Formula & Case & Theory & Result \\
\hline
one Rh atom on free-standing monolayer h-BN with a four-atom hole (one N and its three neighbours) whose 6 rim atoms are replaced by O & where it lands & r2SCAN+rVV10 & Rh Bader charge 0.20 e; local magnetic moment on the Rh atom from Hirshfeld partitioning 1.00 Bohr magnetons; total magnetic moment 1 Bohr magnetons; nearest-neighbor Rh–O distance 2.12 Å; nearest-neighbor Rh–B distance 2.18 Å \\
clean Rh(111) & surface Rh atom (bonded to 9 Rh, and to N of the adsorbate; 0.1 Å above the adsorbate-free surface's top heavy atom) beside intact adsorbed aniline, coverage 1.01 per nm² & r2SCAN on r2SCAN+rVV10 geometries & atoms-in-molecules (AIM) charge on Rh in the ground state 0.09 e; Bader atomic charge q(Rh) in the core-hole final state, hole charge counted -0.03 e \\